Simulation summary

Cd(OH)F·2H₂O in Cm | r2SCAN+D4 | density ρ 3.29 g/cm3 | E_compound − E_competing phases 53 meV per atom
YbAu in Pm-3m | r2SCAN | magnetic moment 0.00 μ_B/atom
Ge2As2Te5 in P-3m1 | r2SCAN+D4 | formation enthalpy 0.00 eV/atom
RbCdSb in P63/mmc | r2SCAN+rVV10 | V/N 36.3 Å^3/atom